hybrid DFT (HSE06) run on 3C-SiC [F4̄3m, cubic], carbon–carbon complex (CSi–CSi), in its lowest form at each charge (remark: not checked against measurements) finished: lowest principal value of the elastic dipole (positive if it expands the crystal) (charge +2, Fermi level at the valence band top) = -31.4 eV, middle principal value of the elastic dipole (positive if it expands the crystal) (charge +2, Fermi level at the valence band top) = -26.9 eV, highest principal value of the elastic dipole (positive if it expands the crystal) (charge +2, Fermi level at the valence band top) = -7.3 eV
hybrid DFT (HSE06) run on theta-Al2O3 [C2/m], Mg on Al's site next to Mg on Al's site, charge +1, spin 3/2, on the Al site with 4 O at a mean 1.77 Å and the Al site with 6 O at a mean 1.93 Å, about C1 symmetry finished: net spin on all the Al atoms = -0.04 electrons, net spin on all the Mg atoms = -0.01 electrons, net spin on all the O atoms = 3.06 electrons
rev-vdW-DF2 run on reaction MoCp2Cl2(g) + 2 CH3CH(CH3)OH(g) → Mo(s) + 2 CpH(g) + 2 CH3C(CH3)O(g) + 2 HCl(g) (remark: this method missed its lab check, putting depositions too far uphill) finished: electronic reaction energy = 2.67 eV, reaction free energy with each gas at 1 bar (200 °C) = -0.19 eV, reaction free energy with each gas at 1 bar (300 °C) = -0.70 eV, reaction free energy with each gas at 1 bar (400 °C) = -1.20 eV
hybrid DFT (HSE06) run on Ge₄Se₃S [P1̄, triclinic], cobalt at an interstitial site (Coᵢ), an ordered alloy, with the pure elements as reservoirs (remark: a lower state may be missing; a hybrid suits this metal reservoir poorly; not checked against measurements) finished: formation energy with Fermi level in mid gap = 0.39 eV, most stable charge with Fermi level in mid gap = 1 e, formation energy with Fermi level at valence band top (charge +2) = -0.64 eV, formation energy with Fermi level at valence band top (charge +1) = -0.35 eV, formation energy with Fermi level at valence band top (charge 0) = 0.76 eV, formation energy with Fermi level at valence band top (charge -1) = 2.01 eV
LC-ωPBE-D3(BJ)/SMD//B3LYP-D4 run on S(O)₂(OH)(OOH) + SiH(OH)(SiH₃)₂ → H₂SO₄ + SiH(OH)(SiH₃)(OSiH₃) (in water), undissociated molecules at 1 mol/L in pure water, no explicit solvent (remark: checked against only a few measurements) finished: Gibbs energy of reaction at 25 °C = -541.9 kJ/mol
DFT (r2SCAN) run on Ru₂Si [Pnma, orthorhombic], freestanding 0.8 nm (010) film, 4 atomic layers finished: relaxed interlayer spacing (layers 1 and 2 from the top) = 1.980 Å, relaxed interlayer spacing (layers 2 and 3 from the top) = 2.005 Å, relaxed interlayer spacing (layers 3 and 4 from the top) = 1.980 Å
r2SCAN+rVV10 run on Pca2₁ HfO₂ with 6.25% Y on cation sites, compensated by vacancies on 1.56% of O sites, clamped to the polar phase's (001) plane at -3% biaxial strain, in its own lowest orientation, one quasi-random Hf30Y2O63 cell (remark: not checked against measurements) finished: shortest edge of the pseudocubic cell = 4.883 Å, middle edge of the pseudocubic cell = 5.087 Å, longest edge of the pseudocubic cell = 5.305 Å
r2SCAN+rVV10 run on layered hexagonal (held flat) ZnO with Mn on 33.3% of the cation sites, stress-free, one quasi-random Zn32Mn16O48 cell (remark: not checked against measurements) finished: lattice constant a = 3.477 Å, lattice constant c = 4.446 Å
r2SCAN+rVV10 run on F-adsorbed ZrN(100) (θ = 9.5 F/nm², initially adsorbate-free surface), 0.84 nm² cell (remark: a rebuilt layer, which a real surface needn't reach; its electronic state is in doubt) finished: mean Bader charge (added F bonded to 2 Zr) = -0.75 e, mean F-Zr bond length (added F bonded to 2 Zr) = 2.107 Å
PBEsol on rescaled r2SCAN geometries run on VSi₂ [P6₂22, hexagonal], isolated [21̄1̄0] nanowire with a diameter of 1.17 nm, made, 39 atoms per repeat, as V13Si26 (remark: this method missed its lab check on elements' work functions; partly reconstructed from the ideal cut) finished: work function = 4.33 eV
DFT (r2SCAN) run on amorphous In-Ga oxide (In:Ga = 1:5), O atom (bonded to 1 In and 2 Ga; 3.50 Å from the defect) at an O vacancy (charge +2; the missing O was bonded to 1 In and 2 Ga; nearest metals Ga at 2.4 Å, Ga at 2.6 Å, In at 2.6 Å, In at 3.0 Å and Ga at 3.1 Å) (remark: such values missed their lab check; a learned potential made the glass; includes a lasting rearrangement of the glass) finished: quadrupole coupling C_Q of ¹⁷O = 5.68 MHz, field-gradient asymmetry η = 0.52
transition-state theory on r2SCAN+rVV10 run on hydroxylated ZrO₂(1̄11) of the monoclinic phase, with 2.3 terminal and 2.3 bridging OH groups and 2.3 H₂O per nm², reaction O-H* + TiCl4 → O-TiCl3* + HCl (first ligand exchange), 1.33 nm² cell (remark: this method missed its lab check on barriers; a lower path may exist; other bonds change too) finished: log10 of the rate constant of crossing the barrier in s⁻¹ (from the adsorbed state, 100 °C) = 0.2, log10 of the rate constant of crossing the barrier in s⁻¹ (from the adsorbed state, 200 °C) = 2.8, log10 of the rate constant of crossing the barrier in s⁻¹ (from the adsorbed state, 300 °C) = 4.5, log10 of the rate constant of crossing the barrier in s⁻¹ (from the adsorbed state, 400 °C) = 5.7
r2SCAN ΔSCF on r2SCAN+rVV10 geometries run on Si(100)-(2×1):F with F–Si–Si–F dimers, Zr atom (in C8H24N4Zr; bonded to 4 N, and to 2 F of the surface) of reacted Zr(NMe2)4 (split into C4H12F2N2Zr (with F2 from the slab, with no bond to the surface) and 2 × C2H6N (on Si)), coverage 0.85 per nm² (remark: not checked against measurements; other products may be lower; less sure for a transition metal in a compound) finished: core-level Zr 3d5/2 binding-energy shift (relative to Zr bonded to 4 N in gaseous Zr(NMe2)4) = 1.50 eV, initial-state part of the Zr 3d5/2 shift (relative to Zr bonded to 4 N in gaseous Zr(NMe2)4) = 2.30 eV, final-state (screening) part of the Zr 3d5/2 shift (relative to Zr bonded to 4 N in gaseous Zr(NMe2)4) = -0.80 eV
r2SCAN + transition-state theory with a kT/h prefactor run on SiO₂ on Si₀.₇₅Ge₀.₂₅(001) coherently strained to Si, Si dangling bond (backed by two Si and one Ge, a centre of the Pb family) near the interface, 0.9 Å into the Si0.75Ge0.25 from interface 1, total charge +1, reaction: Si-H → H in one of that atom's back bonds (remark: one path at one site in one model; a carrier stays in the bands, so the reacting atoms have another charge; the same calculation in HSE06 missed its lab check) finished: log10 of the zero-point-corrected forward rate per second (at 125 °C) = -7.8, log10 of the zero-point-corrected forward rate per second (at 400 °C) = 0.9
rev-vdW-DF2 run on MoOCl₃* → MoOCl₂* + Cl* on the Si-terminated Mo₅Si₃(110) surface (remark: this method puts whole depositions too far uphill; a bond is so stretched that an adsorbate may be little more than its pieces) finished: reaction energy (each species adsorbed separately) = -0.74 eV
DD-RSH-CAM run on AlGa₇As₈ [F4̄3m, cubic], antimony on the aluminum site (SbAl), an ordered alloy finished: distance from the Sb atom to its nearest neighbour, As (charge +2) = 2.59 Å, displacement of the Sb atom from the lattice site (charge +2) = 0.03 Å, distance from the Sb atom to its nearest neighbour, As (charge 0) = 2.67 Å, displacement of the Sb atom from the lattice site (charge 0) = 0.53 Å